Simulation summary

| formula | symmetry | case | functional | remark | result | observed |
|---|---|---|---|---|---|---|
| Ti5CoSi2 | P-4m2 | - | r2SCAN meta-GGA | - | electronic density of states near the Fermi level (within about 0.2 eV) 1.178 states/eV per atom; G_VRH 55.99 GPa; VRH-averaged elastic modulus E 149.3 GPa; C11 235.3 GPa; C12 112.7 GPa; C13 81.52 GPa | - |
| Mn2Au3 | I4/mmm | - | r2SCAN meta-GGA | - | E_f -0.3 eV atom⁻¹ | - |
| Ag3TaSSe3 | R3m | +1% equibiaxial strain in (11-20) | HSE06 hybrid DFT | - | calculated band gap Eg 2.4 eV | - |
| Ba2ReNiO6 | Fm-3m | using the Ba2UNiO6 cell parameters | HSE06 hybrid DFT | - | calculated band gap Eg 0.0 eV | - |
| SnPTe3 | R-3 | - | rev-vdW-DF2 | - | mass density 5.663 g/cm³; average nearest-neighbor distance 2.671 Å; a-axis lattice constant 7.154 Å; c lattice constant 21.14 Å; average distance from the P site to its 6 nearest neighbors 2.977 Å | SnPTe3 (phase not stated): density 6.18 g/cm³ |
| La4Ga3 | R-3 | - | DFT (PBEsol) | - | electronic density of states near the Fermi level (within about 0.4 eV) 1.005 states/eV per atom; G_VRH 11.50 GPa; VRH-averaged elastic modulus E 31.98 GPa; C11 78.10 GPa; C12 34.83 GPa; C13 35.61 GPa | - |
| SrHfPb2O6 | F-43m | - | HSE06 hybrid DFT | - | calculated band gap Eg 4.2 eV | - |
| Ba2Y2O4IBr | P4mm | - | SevenNet-0 (machine-learned potential) | without LO-TO splitting | highest optical phonon frequency at Γ 469 cm^-1 | - |
| Ca2TaCo4Si3 | P-4m2 | - | DFT (PBEsol) | without LO-TO splitting | highest optical phonon frequency at Γ 385 cm^-1 | - |
| AlB2N3 | Cm | under an applied pressure of 4.5 GPa | r2SCAN+rVV10 | - | longest center-to-vertex distance in the Al coordination polyhedron 1.949 Å; dilatation ΔV/V -4.993 % | - |
| Zr3Se2Te4 | P-3m1 | - | DFT-LDA | - | electronic density of states near the Fermi level (within about 0.2 eV) 0.327 states/eV per atom | - |
| Ag2AuCu5 | Imma | - | MACE-MPA-0 (machine-learned potential) | - | polycrystalline transverse sound velocity 1.890 km/s; Debye temperature (elastic) 260.5 K | - |